Calculated properties

NaReSiO6 in R-3 by r²SCAN → computed smallest direct band-gap energy E<sub>g</sub>,dir 1.06 eV
triclinic BiMoSbSe<sub>5</sub> in P1 by r2SCAN+rVV10 → computed smallest direct band-gap energy E<sub>g</sub>,dir 0.64 eV
triclinic GdZrO4 in P-1 by r²SCAN → computed smallest direct band-gap energy E<sub>g</sub>,dir 0.46 eV
rhombohedral Rb<sub>3</sub>Cu<sub>2</sub>Cl<sub>9</sub> in R-3c by HSE → computed smallest direct band-gap energy E<sub>g</sub>,dir 1.76 eV
K3Tl2Sn4 in Immm by HSE → computed smallest direct band-gap energy E<sub>g</sub>,dir 0.94 eV, computed E<sub>g</sub> (with SOC) 0.70 eV
orthorhombic ZrRu<sub>2</sub>O<sub>7</sub> in Cmmm by r2SCAN+rVV10 → computed smallest direct band-gap energy E<sub>g</sub>,dir 0.51 eV
orthorhombic Fe<sub>4</sub>O<sub>5</sub> in Cmcm by r2SCAN+U → computed smallest direct band-gap energy E<sub>g</sub>,dir 0.96 eV
monoclinic SmPtGeBr<sub>7</sub> in C2/m by r2SCAN+rVV10 (remark: 4f levels left out) → computed smallest direct band-gap energy E<sub>g</sub>,dir 1.30 eV